[PBE] LiTiO₂ (110) (P4/mmm, tetragonal), slab thickness = 4.2 Å: surface energy = 0.64 J/m2